r2SCAN+rVV10 gives PdBi2 in I4/mmm an E_form of -0.17 eV atom⁻¹.
r2SCANh predicts that triclinic Ag23 O32 P7 Pb1 Zn1 in P1 has an E_form of -1.18 eV atom⁻¹.
r2SCAN+rVV10 predicts that orthorhombic Cd1 Li2 Se2 in Pmn2_1 has an E_form of -1.12 eV atom⁻¹.
r²SCAN gives Cr2Zr2SiO12 in Pbcn an E_form of -2.64 eV atom⁻¹.
r²SCAN predicts that orthorhombic ordered W3Ge0.5Si0.5 in Pmma has an E_form of -0.02 eV atom⁻¹.
r²SCAN gives monoclinic Cu4 Lu5 N20 Zr10 in C2/m an E_form of -1.54 eV atom⁻¹.
HSE gives orthorhombic Gd2 O5 Ti1 in Pnma an E_form of -3.52 eV atom⁻¹.
r²SCAN predicts that monoclinic Lu16 N1 O55 P1 Zr15 in Pm has an E_form of -3.60 eV atom⁻¹.